Sr₂CaUO₆ in P2₁/c; r2SCAN meta-GGA; formation energy: -3.39 eV/atom
half-Heusler MnNiSb in F4̄3m; r2SCAN meta-GGA; calculated band gap: 0.00 eV [measured: band gap 0 eV (C1_b half-Heusler, metallic, no gap)]
Ti₄VGe₃ in I4/mcm; r2SCAN meta-GGA; magnetic moment: 0.00 μB/atom
TiTa₂C₃ in Immm; r2SCAN meta-GGA; bulk modulus: 315 GPa